According to r²SCAN+rVV10, a rearranged form of bare monoclinic HfO2(001), after replacing 2.8 O per nm² by 2 Br each (1.05 nm² cell) (remark: a rebuilt layer, which a real surface needn't reach; from a provisional projection) has a back-bond strength as mean ICOHP before modification, Hf–O bonds that stay intact at surface Hf bonding to 2 added Br of -4.86 eV and an average Hf-O back-bond ICOHP after surface modification (unbroken bonds, surface Hf with 2 added Br) of -5.02 eV.
According to r²SCAN+rVV10, HCl-covered hydroxylated anatase TiO<sub>2</sub>(001) (terminal OH density 4.7 nm⁻², HCl coverage 0.8 nm⁻²) (A = 1.28 nm² per surface cell) (remark: a rebuilt layer, which a real surface needn't reach; from a provisional projection) has a back-bond strength as mean ICOHP before modification, Ti–O bonds that stay intact at surface Ti bonding to 1 added Cl of -3.85 eV and an average Ti-O back-bond ICOHP after surface modification (unbroken bonds, surface Ti with 1 added Cl) of -3.95 eV.
According to r²SCAN+rVV10, a rearranged form of amorphous SiO2 with OH, after replacing 1.4 OH per nm² by Cl (1.45 nm² cell) (remark: from a provisional projection; one patch of a glass that a learned potential made) has a back-bond strength as mean ICOHP before modification, Si–O bonds that stay intact at surface Si bonding to 1 added Cl of -8.81 eV and an average Si-O back-bond ICOHP after surface modification (unbroken bonds, surface Si with 1 added Cl) of -8.72 eV.
At the r²SCAN+rVV10 level, hydroxylated β-Ga2O3(010), with 5.8 terminal OH and 5.8 bridging OH per nm², after replacing 2.9 OH per nm² by F (1.37 nm² cell) (remark: from a provisional projection) shows a back-bond strength as mean ICOHP before modification, Ga–O bonds that stay intact at surface Ga bonding to 1 added F of -4.82 eV and an average Ga-O back-bond ICOHP after surface modification (unbroken bonds, surface Ga with 1 added F) of -4.86 eV.